DFT results

Formula	Symmetry	System	Method	Result
BaCaTiSnO₆	F-43m, no. 216	-	PBEsol	formation energy per atom -2.71 eV/atom
HfAu₅	P-62m, no. 189	-	PBEsol	V/N 17.4 A^3/atom
Mo₆RhCu	Pm-3, no. 200	-	BLYP	calculated band gap Eg 0.00 eV
TiIrCo₂	P4/mmm, no. 123	-	PET-OMat-S (machine-learned potential)	elastic constant C44 160.7 GPa; Poisson's ratio (Voigt–Reuss–Hill average) 0.264; polycrystalline longitudinal sound velocity 5.609 km/s; transverse acoustic velocity vT in polycrystalline form 3.174 km/s; Debye temperature ΘD from the average sound velocity 452.7 K
K₂SrSnS₄	I-42m, no. 121	biaxially strained by -3% in the (001) plane	WC	V/N 24.7 A^3/atom
AgNaCdSiS4	I-4	-	HSE06	calculated band gap Eg 2.57 eV
HfTaNbC₃	I4mm, no. 107	-	r²SCAN	V/N 11.6 A^3/atom
Mg₂NiAl₃	P6₃/mmc, no. 194	-	r²SCAN+rVV10	formation energy per atom -0.25 eV/atom